{"compound": "InGa3AlN5", "space_group": "#44", "method": "PBEsol", "calculated width of the largest electronic gap close to EF [eV]": 1.273, "calculated energy of the lowest unoccupied state relative to the highest occupied state [eV]": 1.273}